Calculated properties

P4/mmm CoPt(001) on I4/mmm NbGa3(001) by r2SCAN+rVV10 → ideal work of separation (W_sep) 4.52 J/m2, shortest film–substrate distance 2.53 angstrom, Φ(film) − Φ(substrate) 0.0738 eV
cubic antiperovskite K3AuO(110)/tetragonal CuInSe2(101) stack by r2SCAN+rVV10 with HSE06 band edges → valence band offset ΔE_v (positive if lower in the substrate) 0.508 eV, conduction band offset ΔE_c (positive if lower in the substrate) 1.17 eV